Computed values

orthorhombic Cd1 Mg4 Se1 Te4 [Imm2, no. 44] was studied in SevenNet-l3i5 (machine-learned potential), where its bulk modulus K equals 32 GPa. Within PET-OMAD-S (machine-learned potential), orthorhombic Ag7 Al1 [Pmmm, no. 47] is found to have a bulk modulus K of 112 GPa. orthorhombic Ga1 Mg2 N4 Sb1 [Pmc21, no. 26] was studied in PET-MAD-S 1.6 (machine-learned potential), where its bulk modulus K equals 132 GPa. Within HSE06, RbCaSbCl6 [P312] is found to have a bulk modulus K of 13 GPa. Within HSE06, rhombohedral Au1 Bi2 K5 [R-3m, no. 166] is found to have a bulk modulus K of 15 GPa. Within PBEsol, hexagonal Ag1 Sc1 Zn4 [P63mc, no. 186] is found to have a bulk modulus K of 99 GPa. cubic Ta3 Zr1 [Fm-3m, no. 225] was studied in BEEF-vdW, where its bulk modulus K equals 163 GPa. zincblende SnGe was studied in r2SCAN, where its bulk modulus K equals 55 GPa.